Calculations on AgBiZrS4 (Imma) with r²SCAN yield an elastic modulus c44 of 29.9 GPa, an elastic modulus c55 of 30.6 GPa and an elastic modulus c66 of 14.7 GPa. Calculations on Ba2GeAs2 (P21/c, #14) with r2SCAN+rVV10 yield an elastic modulus c44 of 19.8 GPa, an elastic modulus c55 of 22.2 GPa, an elastic modulus c66 of 30.4 GPa, an elastic modulus c15 of 4.5 GPa, an elastic modulus c25 of -7.8 GPa and an elastic modulus c35 of 8.7 GPa. Calculations on K4CaPu3O12 (Im-3m, #229) with r²SCAN yield an elastic modulus c11 of 215 GPa, an elastic modulus c12 of 45.9 GPa and an elastic modulus c44 of 41.1 GPa. With r2SCAN+rVV10, we obtain for Ba2GaAsO (P21/m, #11) an elastic modulus c11 of 73.0 GPa, an elastic modulus c12 of 24.9 GPa, an elastic modulus c13 of 30.0 GPa, an elastic modulus c22 of 79.3 GPa, an elastic modulus c23 of 42.2 GPa and an elastic modulus c33 of 73.7 GPa. Calculations on Zr8Cu3Zn (P4/mmm, #123) with r²SCAN yield an elastic modulus c11 of 174 GPa, an elastic modulus c12 of 67.8 GPa, an elastic modulus c13 of 93.4 GPa, an elastic modulus c33 of 143 GPa, an elastic modulus c44 of 65.6 GPa and an elastic modulus c66 of 32.8 GPa. Calculations on Ca2InRuO6 (P21/c, #14) with r²SCAN yield an elastic modulus c46 of 2.2 GPa. With r2SCAN+U, we obtain for MgMnSiO5 (P-1, #2) an elastic modulus c44 of 107 GPa, an elastic modulus c55 of 93.5 GPa, an elastic modulus c66 of 73.8 GPa, an elastic modulus c14 of 25.0 GPa, an elastic modulus c15 of 49.9 GPa and an elastic modulus c16 of -59.3 GPa. Calculations on In2Se (P-3m1, #164) with r2SCAN+rVV10 yield an elastic modulus c11 of 58.9 GPa, an elastic modulus c12 of 11.8 GPa, an elastic modulus c13 of 32.6 GPa, an elastic modulus c33 of 61.3 GPa, an elastic modulus c44 of 28.3 GPa and an elastic modulus c14 of -16.8 GPa. Calculations on CuV(PO4)2 (P21/m, #11) with r²SCAN yield an elastic modulus c46 of 13.0 GPa. Calculations on Sr2Pt2Al3 (C2/m, #12) with r²SCAN yield an elastic modulus c11 of 106 GPa, an elastic modulus c12 of 42.5 GPa, an elastic modulus c13 of 33.9 GPa, an elastic modulus c22 of 152 GPa, an elastic modulus c23 of 63.8 GPa and an elastic modulus c33 of 159 GPa. Calculations on Bi2Ir2O7 pyrochlore with r²SCAN yield an elastic modulus c11 of 315 GPa, an elastic modulus c12 of 150 GPa and an elastic modulus c44 of 93.3 GPa. Calculations on RhTe2S6 (C2/m, #12) with r2SCAN+rVV10 yield an elastic modulus c46 of -0.1 GPa. With r²SCAN, we obtain for ScTiNiSi2 (C2/m, #12) an elastic modulus c44 of 85.9 GPa, an elastic modulus c55 of 91.6 GPa, an elastic modulus c66 of 86.6 GPa, an elastic modulus c15 of 7.9 GPa, an elastic modulus c25 of 6.3 GPa and an elastic modulus c35 of 6.0 GPa. Calculations on Al5Sb3Se3 (Pmm2, #25) with r2SCAN+rVV10 yield an elastic modulus c11 of 91.5 GPa, an elastic modulus c12 of 11.7 GPa, an elastic modulus c13 of 25.2 GPa, an elastic modulus c22 of 91.2 GPa, an elastic modulus c23 of 27.6 GPa and an elastic modulus c33 of 55.4 GPa. Calculations on Mg2Pd3O8 (C2/m, #12) with r²SCAN yield an elastic modulus c46 of -5.4 GPa. Calculations on AgAuCl4 (C2/c) with r2SCAN+rVV10 yield an elastic modulus c46 of 2.7 GPa. Calculations on CaZnF4 (Cmc21, #36) with r²SCAN yield an elastic modulus c44 of 28.5 GPa, an elastic modulus c55 of 35.5 GPa and an elastic modulus c66 of 9.6 GPa. With r²SCAN, we obtain for CaPd2Al9 (I41/amd) an elastic modulus c11 of 136 GPa, an elastic modulus c12 of 80.8 GPa, an elastic modulus c13 of 77.7 GPa, an elastic modulus c33 of 124 GPa, an elastic modulus c44 of 26.8 GPa and an elastic modulus c66 of 55.7 GPa. With r²SCAN, we obtain for Y2Ag2In3 (C2/m) an elastic modulus c44 of 52.3 GPa, an elastic modulus c55 of 37.4 GPa, an elastic modulus c66 of 38.6 GPa, an elastic modulus c15 of 2.9 GPa, an elastic modulus c25 of -0.9 GPa and an elastic modulus c35 of 3.4 GPa. With r²SCAN, we obtain for Zr2V3Ge4 (Pnma, #62) an elastic modulus c44 of 111 GPa, an elastic modulus c55 of 96.5 GPa and an elastic modulus c66 of 102 GPa. With r²SCAN, we obtain for Sr8Mg2Ga (C2/m) an elastic modulus c44 of 12.2 GPa, an elastic modulus c55 of 7.7 GPa, an elastic modulus c66 of 10.8 GPa, an elastic modulus c15 of -4.4 GPa, an elastic modulus c25 of 2.0 GPa and an elastic modulus c35 of 0.0 GPa. With r2SCAN+U, we obtain for K3MnO3 (P21/c) an elastic modulus c44 of 19.7 GPa, an elastic modulus c55 of 26.8 GPa, an elastic modulus c66 of 17.7 GPa, an elastic modulus c15 of 4.4 GPa, an elastic modulus c25 of -9.6 GPa and an elastic modulus c35 of 10.0 GPa. With r²SCAN, we obtain for RbSF5 (Pnma) an elastic modulus c11 of 17.6 GPa, an elastic modulus c12 of 12.8 GPa, an elastic modulus c13 of 11.0 GPa, an elastic modulus c22 of 20.8 GPa, an elastic modulus c23 of 11.1 GPa and an elastic modulus c33 of 38.1 GPa. With r2SCAN+rVV10, we obtain for C6H10MnN8O (P-1, #2) an elastic modulus c11 of 28.6 GPa, an elastic modulus c12 of 20.3 GPa, an elastic modulus c13 of 6.5 GPa, an elastic modulus c22 of 32.2 GPa, an elastic modulus c23 of 10.6 GPa and an elastic modulus c33 of 43.4 GPa. With r²SCAN, we obtain for LaIrSi2 (Cmcm, #63) an elastic modulus c11 of 190 GPa, an elastic modulus c12 of 84.5 GPa, an elastic modulus c13 of 84.5 GPa, an elastic modulus c22 of 234 GPa, an elastic modulus c23 of 104 GPa and an elastic modulus c33 of 195 GPa. With r2SCAN+U, we obtain for ZnNi2IrO6 (R3, #146) an elastic modulus c15 of -12.5 GPa. Calculations on Mg2Ge3O8 (C2/m, #12) with r²SCAN yield an elastic modulus c44 of 110 GPa, an elastic modulus c55 of 52.2 GPa, an elastic modulus c66 of 40.4 GPa, an elastic modulus c15 of 34.6 GPa, an elastic modulus c25 of -17.9 GPa and an elastic modulus c35 of -64.5 GPa. Calculations on Er2(C2O4)(HPO3)2·4H2O (P-1) with r²SCAN yield an elastic modulus c11 of 125 GPa, an elastic modulus c12 of 29.9 GPa, an elastic modulus c13 of 29.3 GPa, an elastic modulus c22 of 132 GPa, an elastic modulus c23 of 33.4 GPa and an elastic modulus c33 of 82.0 GPa. With r2SCAN+U, we obtain for CaMn(CO3)2 (R-3) an elastic modulus c11 of 186 GPa, an elastic modulus c12 of 79.7 GPa, an elastic modulus c13 of 67.5 GPa, an elastic modulus c33 of 105 GPa, an elastic modulus c44 of 38.7 GPa and an elastic modulus c14 of 19.8 GPa. With r²SCAN, we obtain for Ti6Nb2Al (C2/m, #12) an elastic modulus c11 of 158 GPa, an elastic modulus c12 of 118 GPa, an elastic modulus c13 of 111 GPa, an elastic modulus c22 of 138 GPa, an elastic modulus c23 of 120 GPa and an elastic modulus c33 of 160 GPa. With r²SCAN, we obtain for Y5PS4 (I4/m, #87) an elastic modulus c11 of 204 GPa, an elastic modulus c12 of 54.4 GPa, an elastic modulus c13 of 29.3 GPa, an elastic modulus c33 of 237 GPa, an elastic modulus c44 of 35.6 GPa and an elastic modulus c66 of 57.5 GPa. Calculations on Rh2Pd2Pt3 (C2/m, #12) with r²SCAN yield an elastic modulus c11 of 327 GPa, an elastic modulus c12 of 187 GPa, an elastic modulus c13 of 144 GPa, an elastic modulus c22 of 306 GPa, an elastic modulus c23 of 193 GPa and an elastic modulus c33 of 330 GPa.